Relaxed structures from a DFT study of a free-standing (110) film of 8 cation layers cut from tetragonal (P42/nmc) HfO2; indexed on a 3.6 × 3.6 × 5.2 Å cell, bare

They can include metastable forms, forms that only their symmetry keeps from distorting, and reference structures, such as a clean host or a free molecule. Many lattices were held, and may come from another functional. Learned potentials proposed many of the starting structures, and made any amorphous part.

A film (16 Hf and 32 O atoms), relaxed in r2SCAN+rVV10:
48
Lattice="5.0421 0 0 0 5.1571 0 0 0 34" pbc="T T F"
O 3.926 1.683 7.007
O 1.394 4.164 7.173
Hf 2.69 0.419 7.911
Hf 0.133 2.902 8.087
O 3.848 4.251 8.829
O 1.29 1.414 8.98
O 3.79 1.576 9.583
O 1.11 3.83 9.823
Hf 4.836 0.084 10.525
Hf 2.343 2.509 10.762
O 3.734 3.919 11.634
O 1.213 1.002 11.706
O 3.687 1.302 12.077
O 1.367 3.509 12.344
Hf 4.96 2.406 13.208
Hf 2.503 5.035 13.222
O 3.79 3.597 14.347
O 1.296 1.457 14.367
O 3.784 0.988 14.557
O 1.382 4.129 14.726
Hf 2.501 2.534 15.723
Hf 5.041 5.122 15.809
O 1.26 1.019 17.021
O 3.785 1.512 17.019
O 3.766 4.046 17.007
O 1.259 3.506 17.061
Hf 2.498 5.1 18.238
Hf 4.992 2.568 18.344
O 1.099 4.184 19.385
O 3.679 1.041 19.496
O 3.699 3.646 19.645
O 1.108 1.521 19.726
Hf 2.489 2.524 20.827
Hf 4.981 5.139 20.842
O 1.035 3.579 21.757
O 3.707 1.392 21.972
O 3.699 3.97 22.308
O 1.141 1.024 22.405
Hf 5.004 2.619 23.295
Hf 2.569 0.043 23.505
O 1.529 3.56 24.233
O 3.954 1.215 24.441
O 3.95 3.822 25.037
O 1.462 1.055 25.167
Hf 2.571 2.576 25.948
Hf 5.034 0.045 26.064
O 1.31 3.822 26.86
O 3.838 1.324 26.993

A film (16 Hf and 32 O atoms), relaxed in r2SCAN+rVV10:
48
Lattice="5.0421 0 0 0 5.1571 0 0 0 34.2" pbc="T T F"
O 3.729 4.273 7.006
O 1.232 1.599 7.179
Hf 4.966 3.008 7.906
Hf 2.485 0.331 8.085
O 3.835 1.66 8.851
O 1.32 4.019 8.929
O 3.885 4.143 9.592
O 1.504 1.266 9.852
Hf 2.867 2.632 10.539
Hf 0.274 5.093 10.761
O 1.53 3.719 11.609
O 3.837 1.202 11.677
O 4.052 3.75 12.094
O 1.202 0.98 12.436
Hf 2.627 4.854 13.131
Hf 4.971 2.288 13.362
O 1.158 3.911 14.287
O 3.61 1.022 14.367
O 3.71 3.548 14.545
O 0.954 1.4 14.989
Hf 2.31 2.702 15.779
Hf 4.862 4.992 15.757
O 3.022 4.508 16.685
O 0.639 3.362 16.845
O 3.16 1.799 17.356
O 0.501 0.652 17.516
Hf 2.341 0.168 18.444
Hf 4.831 2.459 18.422
O 3.476 3.761 19.212
O 1.189 1.613 19.656
O 1.09 4.139 19.834
O 3.679 1.25 19.914
Hf 2.451 2.872 20.839
Hf 0.107 0.306 21.069
O 3.724 4.181 21.766
O 1.531 1.411 22.107
O 1.317 3.958 22.524
O 4.052 1.443 22.591
Hf 2.796 0.068 23.439
Hf 0.346 2.529 23.663
O 4.028 3.899 24.349
O 1.367 1.019 24.609
O 3.847 1.147 25.271
O 1.317 3.504 25.349
Hf 5.013 4.835 26.114
Hf 2.451 2.159 26.294
O 3.759 3.568 27.022
O 1.215 0.892 27.194
